Relaxed structures from a DFT study of these cases:
- a Se vacancy with added F near the interface of h-BN on monolayer WSe2
- a Se vacancy near the interface of h-BN on monolayer WSe2

They can include metastable forms and reference structures, such as a clean host or a free molecule. Learned potentials proposed many of the starting structures, and made any amorphous part.

A periodic cell (B84N84Se32W16), relaxed in r2SCAN+rVV10:
216
Lattice="13.1978 0 0 0 11.4296 0 0 0 16.7688" pbc="T T T"
Se 1.558 1.423 1.587
Se 4.857 1.421 1.587
Se 8.157 1.423 1.587
Se 11.456 1.421 1.587
Se 3.21 4.279 1.587
Se 6.51 4.279 1.586
Se 9.809 4.279 1.586
Se 13.109 4.279 1.586
Se 1.558 7.136 1.587
Se 4.858 7.138 1.587
Se 8.156 7.136 1.587
Se 11.457 7.138 1.587
Se 3.211 9.994 1.586
Se 6.51 9.994 1.586
Se 9.81 9.994 1.586
Se 13.108 9.994 1.586
W 3.209 0.469 3.252
W 6.508 0.469 3.252
W 9.808 0.469 3.252
W 13.107 0.469 3.252
W 1.561 3.328 3.252
W 4.861 3.326 3.252
W 8.16 3.328 3.252
W 11.46 3.326 3.252
W 3.209 6.184 3.252
W 6.508 6.184 3.252
W 9.808 6.184 3.252
W 13.107 6.184 3.252
W 1.561 9.041 3.252
W 4.86 9.043 3.252
W 8.16 9.041 3.252
W 11.459 9.043 3.252
Se 1.558 1.423 4.916
Se 4.857 1.421 4.917
Se 8.157 1.423 4.916
Se 11.456 1.421 4.917
Se 3.21 4.279 4.917
Se 6.51 4.279 4.918
Se 9.809 4.279 4.917
Se 13.109 4.279 4.917
Se 1.558 7.136 4.917
Se 4.858 7.138 4.917
Se 8.156 7.136 4.917
Se 11.457 7.138 4.917
Se 3.211 9.994 4.917
Se 6.51 9.994 4.917
Se 9.809 9.994 4.917
Se 13.108 9.994 4.917
B 2.537 0.127 8.374
B 9.136 0.127 8.374
N 3.951 0.399 8.359
N 10.55 0.399 8.359
B 0.181 0.944 8.379
B 6.78 0.944 8.379
N 1.595 1.215 8.395
N 8.194 1.215 8.395
B 4.423 1.76 8.361
B 11.022 1.76 8.361
N 5.838 2.033 8.367
N 12.437 2.033 8.367
B 2.067 2.576 8.371
B 8.665 2.576 8.371
N 3.481 2.848 8.36
N 10.079 2.848 8.36
B 6.309 3.393 8.362
B 12.907 3.393 8.362
N 1.124 3.665 8.357
N 7.723 3.665 8.357
B 3.951 4.209 8.365
B 10.55 4.209 8.365
N 5.365 4.481 8.366
N 11.964 4.481 8.366
B 1.595 5.026 8.359
B 8.194 5.026 8.359
N 3.009 5.299 8.368
N 9.608 5.299 8.368
B 5.836 5.842 8.374
B 12.435 5.842 8.374
N 0.652 6.114 8.359
N 7.251 6.114 8.359
B 3.481 6.659 8.379
B 10.08 6.659 8.379
N 4.895 6.93 8.395
N 11.493 6.93 8.395
B 1.124 7.475 8.361
B 7.723 7.475 8.361
N 2.538 7.748 8.367
N 9.137 7.748 8.367
B 5.366 8.29 8.371
B 11.965 8.29 8.371
N 0.181 8.563 8.36
N 6.78 8.563 8.36
B 3.009 9.108 8.363
B 9.608 9.108 8.363
N 4.424 9.379 8.357
N 11.023 9.379 8.357
B 0.652 9.924 8.365
B 7.251 9.924 8.365
N 2.066 10.196 8.366
N 8.664 10.196 8.366
B 4.895 10.741 8.359
B 11.493 10.741 8.359
N 6.308 11.014 8.369
N 12.907 11.014 8.368
N 2.536 0.131 11.636
N 9.135 0.131 11.636
B 3.95 0.403 11.636
B 10.549 0.403 11.636
N 0.179 0.948 11.636
N 6.778 0.948 11.636
B 1.593 1.22 11.636
B 8.192 1.22 11.636
N 4.421 1.764 11.636
N 11.02 1.764 11.636
B 5.835 2.036 11.636
B 12.434 2.036 11.636
N 2.064 2.581 11.636
N 8.663 2.581 11.636
B 3.478 2.853 11.636
B 10.077 2.853 11.636
N 6.306 3.397 11.636
N 12.905 3.397 11.636
B 1.122 3.669 11.636
B 7.721 3.669 11.636
N 3.95 4.213 11.636
N 10.549 4.213 11.636
B 5.364 4.486 11.636
B 11.963 4.486 11.636
N 1.593 5.03 11.636
N 8.192 5.03 11.636
B 3.007 5.302 11.636
B 9.606 5.302 11.636
N 5.835 5.846 11.636
N 12.434 5.846 11.636
B 0.65 6.118 11.636
B 7.249 6.118 11.636
N 3.478 6.662 11.636
N 10.077 6.662 11.636
B 4.892 6.935 11.636
B 11.491 6.935 11.636
N 1.122 7.479 11.636
N 7.72 7.479 11.636
B 2.536 7.751 11.636
B 9.135 7.751 11.636
N 5.364 8.295 11.636
N 11.963 8.295 11.636
B 0.179 8.568 11.636
B 6.778 8.568 11.636
N 3.007 9.112 11.636
N 9.606 9.112 11.636
B 4.421 9.384 11.636
B 11.02 9.384 11.636
N 0.65 9.928 11.636
N 7.249 9.928 11.636
B 2.064 10.2 11.636
B 8.663 10.2 11.636
N 4.892 10.745 11.636
N 11.491 10.745 11.636
B 6.306 11.017 11.636
B 12.905 11.017 11.636
B 2.537 0.128 14.898
B 9.136 0.128 14.898
N 3.952 0.399 14.913
N 10.551 0.399 14.914
B 0.182 0.944 14.894
B 6.781 0.944 14.894
N 1.596 1.216 14.878
N 8.195 1.216 14.878
B 4.424 1.76 14.911
B 11.023 1.76 14.912
N 5.838 2.033 14.906
N 12.437 2.033 14.906
B 2.067 2.576 14.901
B 8.666 2.576 14.901
N 3.481 2.848 14.912
N 10.08 2.848 14.913
B 6.309 3.393 14.91
B 12.908 3.393 14.91
N 1.125 3.665 14.915
N 7.724 3.665 14.915
B 3.952 4.21 14.908
B 10.551 4.21 14.908
N 5.365 4.482 14.906
N 11.964 4.482 14.907
B 1.596 5.026 14.914
B 8.194 5.026 14.914
N 3.009 5.299 14.904
N 9.608 5.299 14.904
B 5.837 5.842 14.898
B 12.436 5.842 14.898
N 0.652 6.114 14.914
N 7.251 6.114 14.914
B 3.481 6.659 14.894
B 10.08 6.659 14.894
N 4.895 6.931 14.878
N 11.494 6.931 14.878
B 1.125 7.475 14.912
B 7.723 7.475 14.912
N 2.539 7.748 14.906
N 9.138 7.748 14.906
B 5.366 8.291 14.901
B 11.965 8.291 14.901
N 0.181 8.563 14.913
N 6.78 8.563 14.912
B 3.01 9.108 14.91
B 9.608 9.108 14.91
N 4.424 9.38 14.915
N 11.023 9.38 14.915
B 0.652 9.924 14.908
B 7.251 9.924 14.908
N 2.066 10.197 14.906
N 8.665 10.197 14.906
B 4.895 10.741 14.914
B 11.494 10.741 14.914
N 6.309 11.014 14.904
N 12.908 11.014 14.904
